GGA-PBEsol run on TiGeSi in C2/c, no. 15 finished: EPC constant λ = 0.284, electron mean free path λ (300 K) = 11.49 nm
r2SCAN meta-GGA run on TaTiWMo in F-43m, no. 216 finished: EPC constant λ = 0.786, electron mean free path λ (300 K) = 4.128 nm
r2SCAN meta-GGA run on ZrMo2Si6 in C222, no. 21 (remark: doubtful) finished: EPC constant λ = 0.183, electron mean free path λ (300 K) = 10.38 nm
GGA-PBEsol run on CoGe2 in Fm-3m, no. 225 finished: EPC constant λ = 0.505, electron mean free path λ (300 K) = 6.089 nm
r2SCAN meta-GGA run on BaZnGa in Imm2, no. 44 finished: EPC constant λ = 0.583, electron mean free path λ (300 K) = 4.476 nm
r2SCAN meta-GGA run on W3TiC4 in Amm2 finished: EPC constant λ = 0.659, electron mean free path λ (300 K) = 2.715 nm
r2SCAN meta-GGA run on CoSnSi in P21/m, no. 11 finished: EPC constant λ = 0.399, electron mean free path λ (300 K) = 6.899 nm
GGA-PBEsol run on PdPtSi2 in Pmc21, no. 26, fixed CoPtSi2 cell finished: EPC constant λ = 0.318, electron mean free path λ (300 K) = 10.52 nm
GGA-PBEsol run on PtRh in Pmmn finished: EPC constant λ = 0.446, electron mean free path λ (300 K) = 5.480 nm
r2SCAN meta-GGA run on YZn2AlSi in Imm2, no. 44 finished: EPC constant λ = 0.294, electron mean free path λ (300 K) = 8.750 nm
r2SCAN meta-GGA run on WTiSi in Pmmn, no. 59, fixed WMoSi cell finished: EPC constant λ = 0.584, electron mean free path λ (300 K) = 3.444 nm
r2SCAN meta-GGA run on Hf2Ti2CN3 in Pmmm, no. 47 finished: EPC constant λ = 0.521, electron mean free path λ (300 K) = 5.977 nm
r2SCAN meta-GGA run on Ir3Zn in Pmmm, no. 47 finished: EPC constant λ = 0.374, electron mean free path λ (300 K) = 5.919 nm
r2SCAN meta-GGA run on La2PdCuZn4 in Amm2, no. 38 finished: EPC constant λ = 0.446, electron mean free path λ (300 K) = 4.868 nm
r2SCAN meta-GGA run on BaSrCuAg in F-43m, no. 216, fixed BaSrPdAg cell finished: EPC constant λ = 0.491, electron mean free path λ (300 K) = 5.064 nm
r2SCAN meta-GGA run on Ti4C3 in C2/m, no. 12 finished: EPC constant λ = 0.339, electron mean free path λ (300 K) = 6.907 nm